First-principles data

Calculations on a Hf-on-Ti substitution (Hf_{Ti}) in cubic TiN (space group Fm-3m, cubic) with optB86b-vdW on r2SCAN geometries (remark: not checked against measurements) yield a Hf impurity formation energy, referenced to bulk Hf and bulk Ti of 0.39 eV.
With ωB97M-V/C-PCM//B3LYP-D4 with no outer waters and a literature proton hydration energy, we obtain for the one-electron reduction of aqueous [Cu(C2H3O3)(H2O)4]⁺ to neutral [Cu(C2H3O3)(H2O)] with release of 3 H2O (ligand, in any protonation state: glycolate) (remark: the same calculation in ωB97M-V/SMD missed its lab check) a standard-state reduction potential referenced to SHE of 0.58 V.
With optB88-vdW//rev-vdW-DF2, we obtain for CH2OH* → HCHO* + H* on the Al-terminated NiAl(100) surface (remark: not checked against measurements) a reaction energy at infinite separation of the adsorbed species of -1.05 eV.
With transition-state theory on r2SCAN+rVV10 with PBEsol's prefactor, we obtain for a single Al atom adsorbed at an A-type, square-microfaceted step of Rh(111) (remark: this method missed its lab check on barriers; the slab's magnetism may be an artefact) a hop frequency per pathway on the terrace at 25 °C of 1.4e+09 s⁻¹, a hop frequency per pathway on the terrace at 100 °C of 7.1e+09 s⁻¹, a hop frequency per pathway on the terrace at 250 °C of 4.4e+10 s⁻¹ and a hop frequency per pathway on the terrace at 400 °C of 1.2e+11 s⁻¹.
With r2SCAN+rVV10, we obtain for a Bi-on-S substitution (Bi_{S}) in galena (PbS) (space group Fm-3m, cubic) a net atomic charge of Bi from Bader analysis, defect charge state -1 of -0.69 e.
Calculations on a free-standing (101) nanofilm (thickness 0.38 nm) of tetragonal W2N (space group I41/amd, tetragonal) (6 layers of atoms, both sides ending in W and cut 0.94 Å out from the next N/W plane) with RPBE on rescaled r2SCAN geometries yield a N(E_F) of 0.973 states/(eV atom).
Calculations on an In-on-Zn substitution adjacent to a N-on-O substitution (In_{Zn}–N_{O}) in wurtzite ZnO (charge +1, spin 1/2, about C1 symmetry, nucleus: N with 3 Zn at 1.98 to 2.12 Å and 1 In at 2.07 Å, part of the defect and with the most spin) with r2SCAN on HSE06 geometries (remark: in a test radical the isotropic part was over 25% off the all-electron value) yield a ¹⁴N isotropic hyperfine coupling constant of 37.9 MHz and a ¹⁴N anisotropic hyperfine constant b (A∥ = a + 2b) of 27.8 MHz.
Calculations on diffusion of the pair of substitutional Cu and a vacancy on Ta sites along the (0001) twin boundary in WC-type TaN with RPBE (remark: not checked against measurements) yield a migration barrier along [11-20] of 2.84 eV and a migration barrier along [-1100] of 2.84 eV.
Calculations on the reaction 7/4 TiI4(g) + 4 Si2Cl6(g) → TiSi(s) + 3/4 TiCl4(g) + 7 SiCl3I(g) with ωB97M(2) with measured sublimation enthalpies and rev-vdW-DF2's formation energy of the solid (remark: the same calculation in ωB97M-V missed its lab check) yield a Δ_rH(298 K) of 0.02 eV.
With optB88-vdW//rev-vdW-DF2, we obtain for the surface reaction PtF6* → PtF5* + F* over PtSi(011), Si-terminated, axes b < a < c, with a preadsorbed H density of 2.5 per nm² (surface cell area 1.58 nm²) (remark: the same calculation in rev-vdW-DF2 missed its lab check on clean surfaces' barriers; the clean surface's value is doubtful; further bonds break past the saddle) a TS energy shift, covered minus clean surface, gas-referenced of -0.04 eV.
Calculations on a surface Cu atom (bonded to 8 Cu, and to Cl of the adsorbate; 0.1 Å above the adsorbate-free surface's top heavy atom; one of 2 alike) beside intact adsorbed BCl3 on pristine copper (100) substrate (areal coverage of 0.99 per square nanometer) with r2SCAN on r2SCAN+rVV10 geometries yield a ground-state q_Bader(Cu) of 0.12 e and a final-state Bader charge of Cu, including the core-hole charge of 0.60 e.
Calculations on an O atom (bonded to 1 In, 1 Ga and 3 Zn; 3.64 Å from the defect) at interstitial H (charge -1; as a hydroxyl; nearest metals Zn at 2.3 Å, Zn at 2.4 Å, Zn at 2.6 Å, Ga at 2.8 Å and Ga at 3.5 Å) in amorphous InGaZnO_x (In/Ga/Zn molar ratio 1/2/1) with r²SCAN (remark: such values missed their lab check; a learned potential made the glass; metals trap two of the electrons, and in HSE06 such forms are almost never as stable as charge +1; includes a lasting rearrangement of the glass) yield a ¹⁷O C_Q of -1.38 MHz and a quadrupolar asymmetry of 0.28.